First-principles data

We ran ωB97X-D3(BJ) on gaseous HfCp(OMe) (name: (cyclopentadienyl)(methoxo)hafnium) and found that its energy of zero-point vibrations is 3.415 eV.